When Pb2MoO5 (I4mm) is calculated with DFT (r2SCAN), the hole mass (harmonic mean over directions) is 0.993 m_e.

We ran DFT-LDA on Bi1 S3 Sc1 (R3c, no. 161) and found that its hole mass (harmonic mean over directions) is 0.959 m_e.

We ran DFT (r2SCAN) on Mg3Sc2O6 (R3m) (on the lattice of Mg3Ga2O6) and found that its hole mass (harmonic mean over directions) is 1.347 m_e.

We ran optB88-vdW on Cl1 Ge1 I1 (Pnma, no. 62) (at the lattice parameters of SnClI) and found that its hole mass (harmonic mean over directions) is 0.645 m_e.

When Ge5 N8 Sn1 (F-43m, no. 216) (at the lattice parameters of SnSi5N8) is calculated with DFT (PBEsol), the hole mass (harmonic mean over directions) is 0.906 m_e, the shear modulus (Hill average) is 157.9 GPa, the Young's modulus (Hill average) is 419.9 GPa, the elastic constant C11 is 532.4 GPa and the elastic constant C12 is 350.7 GPa.

We ran TASK on Li3PSSe3 (Cm) and found that its hole mass (harmonic mean over directions) is 1.106 m_e.

When C8H14O4 (P1, no. 1) (under 1 GPa pressure) is calculated with SOGGA11 (remark: doubtful), the hole mass (harmonic mean over directions) is 5.448 m_e.

We ran rev-vdW-DF2 on S2 Se2 Sn1 Zr1 (P3m1, no. 156) ((0001)-plane biaxial strain: +2.4%, cell clamped out of plane) and found that its hole mass (harmonic mean over directions) is 0.649 m_e, its energy relative to the unstrained cell is 11.59 meV/atom and its mean in-plane stress, positive in tension is 3.115 GPa.

When Cd3 S4 Sn1 (Pm, no. 6) is calculated with PBEsol+D3(BJ), the hole mass (harmonic mean over directions) is 0.871 m_e.

When CH7N7O4 (Pc) (-1% biaxial strain in the (001) plane) is calculated with rVV10 (remark: doubtful), the hole mass (harmonic mean over directions) is 4.145 m_e.

When Al8 As1 P7 (Fmm2, no. 42) (at the lattice parameters of Ga8P7As) is calculated with DFT (r2SCAN), the hole mass (harmonic mean over directions) is 0.357 m_e.

When C4H21NO6 (P21/m, no. 11) (under 1 GPa pressure) is calculated with r²SCAN+D3(BJ) (remark: doubtful: two programs disagree under rVV10), the hole mass (harmonic mean over directions) is 4.156 m_e.